DFT results

Li3MgZn6Al2 (R3m, rhombohedral) was studied in r2SCAN+D3(BJ) (remark: doubtful), where its formation energy referenced to the R-3m phases of Mg2Zn3Al and Li2Zn3Al equals -16.86 meV per atom.